Computed values

* LiNbO3-type MgTiO3 (space group R3c), Ir substituting for Ti, 25% Ir: LDA (remark: doubtful) calculated largest E_g near the Fermi energy 1.388 eV; vs lab value: undoped MgTiO3 (R-3): band gap = 3.7 eV (298 K)
* monoclinic CoPSe (space group P21/c): r2SCAN+rVV10 (remark: doubtful: the gap is so narrow that the bands may be inverted) harmonic mean of the directional hole effective masses 0.351 m_0
* tetragonal Zn3Ga2Ge3N8 (space group P-4), arsenic on the nitrogen site (next to 1 Ga, 2 Ge and 1 Zn), 1 in 16: PBEsol (remark: doubtful: the cell isn't fully relaxed) substitution energy 2.88 eV
* Rh3CuZn2 (space group Cmmm), (010) surface, 18.9 Å film: HISS vacuum work function 4.92 eV